{"formula": "ordered Ga0.5Al0.5P0.25As0.75", "sg": "P3m1", "case": "+2% [0001] uniaxial strain", "xc": "PBEsol+D3(BJ)", "volume [Å³/atom]": 22}
{"formula": "TiN2O6F2", "sg": "P-3m1", "xc": "rev-vdW-DF2", "volume [Å³/atom]": 11}